Calculated properties

Task: estimate the r2SCAN molecular dynamics result for the recoil ejection of Br from the surface of initially clean Cu(111) with 9.1 Br atoms added per nm² (one trajectory with 2.922 eV imparted along the outward normal to the topmost atom, Br, held to the surface by 1 Br-Cu bond, 0.66 nm² surface cell at 0 K).
Answer: local magnetic moment in the atomic spheres of the Br at 22.33 fs 0.00 μB, local magnetic moment in the atomic spheres of the Br at 42.46 fs 0.00 μB, local magnetic moment in the atomic spheres of the Br at 71.3 fs 0.00 μB, local magnetic moment in the atomic spheres of the Br at 106.13 fs 0.36 μB and local magnetic moment in the atomic spheres of the Br at 147.98 fs 0.40 μB